First-principles data

## GeTe (R3̄m)
r2SCAN+rVV10 results
g(E_F): 0.034 per eV per atom